non-crystalline HfO2 with 6.7 surface OH groups per square nanometer, reaction C3H4F3S* + H* → CF3C2H4SH at a full inhibitor layer of CF3C2H4SH (bound by CF3C2H4SH + OH* → C3H4SF3* + H2O; 3.3 per nm²), slab cell with a surface area of 1.19 nm²
functional: transition-state theory on ωB97M-V//r²SCAN+rVV10
remark: r2SCAN+rVV10 missed its lab check on layers' densities and losses; no saddle was found; one patch of a glass that a learned potential made; the loss may only thin the layer
log10(net TOF / s⁻¹) at 150 °C, without competing reactions: -8.9
log10(net TOF / s⁻¹) at 250 °C, without competing reactions: -3.7
log10(net TOF / s⁻¹) at 350 °C, without competing reactions: -0.1
log10(net TOF / s⁻¹) at 450 °C, without competing reactions: 2.4

bare TiN(100), reaction [C4H9S]* + ZnEt2 → Et* + [C4H9S]ZnEt (ZnEt2 = diethylzinc) at a full inhibitor layer of butanethiol (bound by BuSH → C4H9S* + ½ H2; 5.6 per nm²), less one molecule per cell,, 1.78 nm² cell, gas at 10 Pa
functional: transition-state theory on rev-vdW-DF2//r²SCAN+rVV10
remark: not checked against measurements; the reference layer relaxed to a lower form; with estimated vibrations
log10(net TOF / s⁻¹) at 150 °C, without competing reactions: -8.2
log10(net TOF / s⁻¹) at 250 °C, without competing reactions: -6.1
log10(net TOF / s⁻¹) at 350 °C, without competing reactions: -4.9

methylated amorphous SiO2 as a model for SiOCH, with 2.8 Si–CH3 nm⁻² and 1.4 OH nm⁻², reaction O-H* + Ru(EtCp)2 → O-Ru(EtCp)* + EtCpH (Ru(EtCp)2 = bis(ethylcyclopentadienyl)ruthenium) at a full inhibitor layer of (3-aminopropyl)triethoxysilane (bound by APTES + H* → SiC7H18NO2* + C2H6O; 0.7 per nm²), A = 1.45 nm², P = 10 Pa
functional: transition-state theory on ωB97M-V//r²SCAN+rVV10
remark: not checked against measurements; one patch of a glass that a learned potential made; the slab may have a lower form; with estimated vibrations
log10(net TOF / s⁻¹) at 150 °C, without competing reactions: -26.8
log10(net TOF / s⁻¹) at 250 °C, without competing reactions: -21.3
log10(net TOF / s⁻¹) at 350 °C, without competing reactions: -18.0